Computed values

compound & system & method & remark & log10 of the net rate per site in s⁻¹, ignoring competing reactions (150 °C) & log10 of the net rate per site in s⁻¹, ignoring competing reactions (250 °C) & log10 of the net rate per site in s⁻¹, ignoring competing reactions (350 °C) \\
\hline
amorphous SiO$_2$ with 4.1 OH/nm² & reaction Ru(dmbd)(CO)3 → Ru(dmbd)(CO)2* + CO (Ru(dmbd)(CO)3 = tricarbonyl(2,3-dimethylbutadiene)ruthenium) at a full inhibitor layer of butylphosphonic acid (bound by BuPO3H2 + OH* → PC4H10O3* + H2O; 3.4 per nm²), 1.45 nm² supercell, gas pressure 10 Pa & transition-state theory on ωB97M-V//r²SCAN+rVV10 & not checked against measurements; from a constrained structure, not a true saddle; one patch of a glass that a learned potential made; the final products' energy is unknown; the slab has a lower form; with estimated vibrations & -52.6 & -42.8 & -36.0 \\